First-principles data

AlTiN<sub>2</sub> [I4<sub>1</sub>/amd], interstitial boron (B<sub>i</sub>), most stable site, B next to 3 N and 1 Al by r2SCAN -> Bader charge of B 1.40 e, Bader volume of B 3.1 Å³
interstitial H in amorphous In-Ga-Zn oxide (In:Ga:Zn = 3:1:2) by DD-PBE0 + transition-state theory with r2SCAN prefactors (remark: a learned potential made the glass; the activation energy is too high, to judge by measurements) -> standard deviation over samples of the activation energy of the defect's diffusivity (charge +1, 100 to 400 °C) 0.18 eV
bare TiN(100), etch step *NH2 + *NH → *N + NH3(g) (NH3 forming from NH2 and a neighbouring NH; once the site has reacted with 3 HF), 1.16 nm² cell by RPBE//r2SCAN+rVV10 (remark: not checked against measurements; other bonds change too; the initial surface may have a lower form; the reference surface relaxed to a lower form) -> reaction energy (to the separated products, at the best site found) -0.02 eV
half-cell reaction [Cu(C<sub>5</sub>HF<sub>6</sub>O<sub>2</sub>)(H<sub>2</sub>O)<sub>4</sub>]⁺(aq) + e⁻ ⇌ [Cu(C<sub>5</sub>HF<sub>6</sub>O<sub>2</sub>)(H<sub>2</sub>O)<sub>2</sub>](aq) + 2 H<sub>2</sub>O in water, ligand, in any protonation state: hexafluoroacetylacetonate by ωB97M-V/SMD//B3LYP-D4 with 12 explicit outer waters (remark: the method's mean absolute error on like measurements is 0.19 V) -> standard reduction potential vs SHE 0.07 V
Al-on-Si substitution at the tetragonal-WSi<sub>2</sub>(110)/3C-SiC(111) coincidence interface, Si-terminated on the SiC side, one solute atom per 0.71 nm², matched at 4:9 surface cells, rotated by 0.2°, SiC strained by -1.7% and -2.5% by r2SCAN (remark: not checked against measurements; an idealized interface, with no sites tried inside the SiC) -> free-surface segregation energy from a substitutional site in bulk WSi2 (negative if bound) (solute on the WSi2 fracture surface) -0.09 eV
diamond-cubic Ge [Fd-3m], B on Ge's site next to N on Ge's site, net spin 2 μB at charge -2 and 1 μB at charge -3 by HSE06 (remark: one charge is never the lowest (negative U); the spin is unsure; it has rearranged away from the named sites; the pair isn't bound at some charges) -> transition level above valence band (-2/-3) 0.65 eV, transition level below conduction band (-2/-3) 0.15 eV
monoclinic HfO2(001) between TaN(001) electrodes, Hf atom (bonded to 4 O at 1.97 to 2.20 Å and 1 C at 2.19 Å; bonded to the added C; 2.9 Å into the monoclinic HfO2(001) from the electrode's outer plane) at C on O's site (2.2 Å into the monoclinic HfO2(001) from the electrode's outer plane) in a stack by r2SCAN ΔSCF (remark: atoms' shifts narrowly missed their lab check; one small model of the interface; the stack has a lower, rebuilt form; a final state screened by an electron from the metal, up to 1 eV under the poorly screened one; the oxide's binding energies are probably too high) -> difference of the Hf 4f binding energy from that of gaseous HfF4 (the solid's counted from the Fermi level, and the gas's from the vacuum level) -9.30 eV
Ru(0001), with a quarter layer of O in hcp hollows (2×2), band of the umbrella of CH3 bonded to Ru (one mode per cell) at the reacting site after the step Pt(MeCp)Me3 → Pt(MeCp)Me2* + Me*, 1.0 nm² cell by PBEsol (remark: such values missed their lab check in r2SCAN+rVV10; the product may have lower forms) -> harmonic wavenumber 1098 cm-1
TS of the protolysis SiI(CH<sub>3</sub>)<sub>3</sub>(g) + HI(g) → SiI<sub>2</sub>(CH<sub>3</sub>)<sub>2</sub>(g) + CH<sub>4</sub>(g), singlet path by ωB97X-D3(BJ) -> Si-C distance (breaking bond) 2.15 Å, Si-C Mayer bond order (breaking bond) 0.59, H-I distance (breaking bond) 2.16 Å, H-I Mayer bond order (breaking bond) 0.35, Si-I distance (forming bond) 3.11 Å, Si-I Mayer bond order (forming bond) 0.35
Nb(N(CH<sub>3</sub>)<sub>2</sub>)5 + H<sub>2</sub>O<sub>2</sub> → Nb(N(CH<sub>3</sub>)<sub>2</sub>)4(OOH) + HN(CH<sub>3</sub>)<sub>2</sub> (gas phase) by transition-state theory with Eckart tunneling on PW6B95-D3(BJ)//ωB97X-D3(BJ) (remark: the same calculation in ωB97M-V missed its lab check on rates; part of the path wasn't followed, so the barrier may be higher; overstated, as the saddle lies below the reactants) -> log10 of the rate constant in cm³ molecule⁻¹ s⁻¹ (100 °C, high-pressure limit) -13.0, log10 of the rate constant in cm³ molecule⁻¹ s⁻¹ (200 °C, high-pressure limit) -13.5, log10 of the rate constant in cm³ molecule⁻¹ s⁻¹ (300 °C, high-pressure limit) -13.7, log10 of the rate constant in cm³ molecule⁻¹ s⁻¹ (400 °C, high-pressure limit) -13.9
amorphous In-Ga-Zn oxide (In:Ga:Zn = 5:1:3), In atom (bonded to 5 O and 1 H; to 6 O without the defect; 2.18 Å from the defect) at an O vacancy holding one H (charge +1; as H on metal; the missing O was bonded to 2 In and 2 Zn; nearest metals Zn at 1.8 Å, In at 2.2 Å, In at 2.2 Å, Zn at 2.9 Å and Zn at 3.5 Å) by LAK on r2SCAN geometries (remark: such values missed their lab check, which had only other elements; a learned potential made the glass; the sign means little, as η is near 1) -> quadrupole coupling C_Q of ¹¹⁵In -197 MHz
Ti<sub>5</sub>Si<sub>3</sub> [P6<sub>3</sub>/mcm], interstitial sulfur (S<sub>i</sub>), most stable site, S next to 6 Ti, S taken from H2S with release of H2 by RPBE on rescaled r2SCAN geometries (remark: not checked against measurements) -> solution energy (without zero-point energy) -2.37 eV, solution energy (with zero-point energy from r2SCAN) -2.44 eV
Ta diffusion along the coincidence interface of Mo(001) with TiN(001), matched at 8:9 surface cells, rotated by 45°, TiN strained by -0.7% and -0.7% by r2SCAN (remark: this method missed its lab check; an idealized interface) -> energy of the substitutional Ta above the most stable state of Ta there 0.00 eV, energy of the pair of substitutional Ta and a vacancy on Mo sites above the most stable state of Ta there 0.81 eV, energy of the Ta interstitial or interstitialcy above the most stable state of Ta there 2.15 eV
silicon (001) (clean, 2x1 reconstruction), band of the Ge-H stretch of GeH3 bonded to Si (the higher in wavenumber of 2 such; one mode per cell) at the reacting site after the step GeH4(g) → GeH3* + H* (at the two atoms of one dimer (bare Si and bare Sn)), 2.4 nm² cell by PBEsol (remark: the product may have lower forms) -> mean length of the stretching bonds 1.537 Å
(111) surface of iridium with 25% of its fcc hollows occupied by oxygen in a 2×2 superstructure, N atom (bonded to 2 H and C, and to Ir of the surface; donating 2 H bonds to O) of intact adsorbed tBuNH2, coverage 0.98 per nm² by r2SCAN ΔSCF on r2SCAN+rVV10 geometries (remark: its lab check passed, but had no case like this) -> core-level N 1s binding energy (from the Fermi level, calibrated to one measured line) 399.25 eV
amorphous ternary oxide containing gallium and zinc in a mole ratio of 5 to 1, Ga atom (bonded to 4 O at 1.83 to 1.89 Å), defect-free, quenched sample 6 by LAK on r2SCAN geometries (remark: such values missed their lab check; a learned potential made the glass) -> quadrupole coupling C_Q of ⁷¹Ga 27.0 MHz
a bilayer of ZrSSe (Se-Zr-S from the bottom) on ZrSSe (S-Zr-Se from the bottom) in AbC BcA stacking, sites lettered from the bottom, anions in capitals by HSE06 on r2SCAN+rVV10 geometries (remark: not checked against measurements) -> valence band maximum relative to the vacuum above (at Γ) -6.392 eV, share of the valence band maximum on layer 1 from the bottom 50 %, share of the valence band maximum on layer 2 from the bottom 50 %, conduction band minimum relative to the vacuum above (at M) -5.035 eV, share of the conduction band minimum on layer 1 from the bottom 50 %, share of the conduction band minimum on layer 2 from the bottom 50 %
amorphous ternary oxide containing indium and zinc in a mole ratio of 1 to 5, O atom (bonded to 4 Zn; 3.38 Å from the defect) at interstitial H (charge -1; as a hydroxyl; nearest metals Zn at 2.2 Å, Zn at 2.3 Å, Zn at 2.4 Å, Zn at 2.4 Å and Zn at 2.5 Å) by HSE06 on r2SCAN geometries (remark: such values missed their lab check; a learned potential made the glass; metals trap two of the electrons, and in HSE06 such forms are almost never as stable as charge +1; includes a lasting rearrangement of the glass) -> quadrupole coupling C_Q of ¹⁷O -2.45 MHz
silicon–carbon bond scission by the NH<sub>2</sub>O⁻ ion in water for SiC or SiCO modeled as the cluster Si(OH)<sub>2</sub>F-CH<sub>2</sub>SiH<sub>3</sub>, 3 further explicit waters, etchant at 1 mol/L, associative path by ωB97M-V/SMD//B3LYP-D4 (remark: this method missed its lab check) -> Gibbs energy of the product complex relative to the separated reactants (25 °C) -105.1 kJ/mol
ZrSi<sub>2</sub> [Cmcm], Cl<sub>i</sub> diffusion, at rest Cl takes a site of Si and pushes that atom out by RPBE on rescaled r2SCAN geometries (remark: not checked against measurements; reaching this path from the most stable site may cost more) -> migration barrier for diffusion along [100] (without zero-point energy) 1.11 eV, migration barrier for diffusion along [100] (with zero-point energy from r2SCAN) 1.09 eV
monoclinic HfO2 [P21/c], Al on Hf's site next to Al on Hf's site, net spin 2 μB at charge +2 and 1 μB at charge +1 by HISS (remark: the same atoms are lower as another defect; the host also self-traps holes; such values missed their lab check) -> vertical photoionization energy (hole release from charge +2) 2.58 eV
clean Al(111), band of the bend of CH bonded to two C (the 6th highest in wavenumber of 6 such; 2 modes per cell) at the reacting site after the step RuCp2 → Ru(C5H5)* + C5H5*, 1.1 nm² cell by r2SCAN+rVV10 (remark: not checked against measurements; the product may have lower forms) -> infrared intensity (per cell, field normal to the surface) 37 km/mol
SiI2 adsorbed on Mo/Si-terminated tetragonal MoSi2(110) by rev-vdW-DF2 (remark: this method missed its lab check on binding energies; some starts fell apart, so it may be short-lived) -> harmonic free energy of adsorption at 10 Pa (200 °C) -2.04 eV, harmonic free energy of adsorption at 10 Pa (300 °C) -1.77 eV, harmonic free energy of adsorption at 10 Pa (400 °C) -1.51 eV
atomic I adsorbed on Al-terminated θ-CuAl2(001) precovered with 6.8 I per nm², 1.46 nm² cell by rev-vdW-DF2 (remark: the surface itself rearranges) -> net Bader charge on the adsorbate -0.66 e, work function change on adsorption -0.04 eV, highest harmonic wavenumber of the adsorbate 118 cm-1
initially clean InP(110) after adsorption of 8.2 O atoms per nm², removal of one surface atom as PO(g), 1.47 nm² cell by rev-vdW-DF2//r2SCAN+rVV10 (remark: not checked against measurements; a rebuilt layer, which a real surface needn't reach; an upper bound) -> removal energy (at the easiest site found, with any ligands taken from the surface) 4.35 eV
amorphous In-Zn oxide (In:Zn = 5:1), In atom (bonded to 5 O; to 6 O without the defect; 2.71 Å from the defect) at interstitial H (charge -1; as H on metal; nearest metals In at 1.7 Å, In at 1.8 Å, In at 2.7 Å, Zn at 3.4 Å and Zn at 3.6 Å) by r2SCAN (remark: such values missed their lab check, which had only other elements; a learned potential made the glass; usually not the lowest form at this charge) -> quadrupole coupling C_Q of ¹¹⁵In 133 MHz, field-gradient asymmetry η 0.89
argutite (GeO<sub>2</sub>), vacant oxygen site (Va<sub>O</sub>), net spin 1 μB at charge +1 and 0 μB at charge 0 by r2SCAN (remark: one charge is never the lowest (negative U); this method missed its lab check) -> transition level above valence band (+1/0) 1.58 eV, transition level below conduction band (+1/0) 0.93 eV
Si dangling bond (O_3≡Si•) near the interface of nitrided SiO<sub>2</sub> on Si-strained Si<sub>0.75</sub>Ge<sub>0.25</sub>(110), 6.1 Å into the amorphous SiO2 from interface 1, total charge 0, reaction: Si• + HF → Si-F + H by r2SCAN + transition-state theory with a kT/h prefactor (remark: one path at one site in one model; the released atom ends up bonded, not free; the reactants have a lower arrangement; not checked against measurements) -> log10 of the zero-point-corrected forward rate per second (at 125 °C) 4.2, log10 of the zero-point-corrected forward rate per second (at 400 °C) 8.0
diamond (C), hydrogen–germanium defect pair (H<sub>i</sub>–Ge<sub>C</sub>), net spin 1 μB at charge 0 and 0 μB at charge -1, in a metastable form at charge 0 by HSE06 (remark: the pair isn't bound at some charges; such values missed their lab check) -> relaxation energy (charge 0, from the geometry of charge -1) 0.14 eV, Huang Rhys factor (charge 0, from the geometry of charge -1) 1.9, effective phonon energy (charge 0, along the 0/-1 configuration coordinate) 76 meV, relaxation energy (charge -1, from the geometry of charge 0) 0.16 eV, Huang Rhys factor (charge -1, from the geometry of charge 0) 2.0, effective phonon energy (charge -1, along the 0/-1 configuration coordinate) 79 meV
zircon-type HfSiO<sub>4</sub>, phosphorus–phosphorus defect pair (P<sub>Si</sub>–P<sub>Si</sub>), charge +1, spin 1/2, about C1 symmetry, nucleus: Hf with 8 O at 2.10 to 2.37 Å, 3.52 Å from the atom with the most spin by PBEsol on HSE06 geometries (remark: this charge is never the stable one) -> net spin on the atom (in its Voronoi cell) 0.016 electrons
low-cristobalite SiO<sub>2</sub>(101) (single-silanol coverage: 4.9 nm⁻²), band of the O-C stretch of CH3 bonded to O (mixed with the Si-O stretch of O bonded to C and Si; 3 modes per cell) at the reacting site after the step O-H* + Si(nPr)(OMe)3 → O-Si(OMe)3* + C3H8, 1.6 nm² cell by r2SCAN+rVV10 (remark: the product may have lower forms) -> mean length of the stretching bonds 1.435 Å, Cartesian force constant between the bond's two atoms (along the bond) 19.8 eV/Å², share of the named motion in the band 64 %
interstitial O near the interface of SiO2 on Si(111), 5.6 Å into the amorphous SiO2 from interface 2, bonded to 2 Si at charge 0, bonded to 2 Si at charge -2, Fermi level at the VBM of Si, against O2 molecules by r2SCAN (remark: one site in one model; the defect moves or rebonds away from this site; its depth differs with its charge; not checked against measurements) -> formation energy (charge -2) 0.78 eV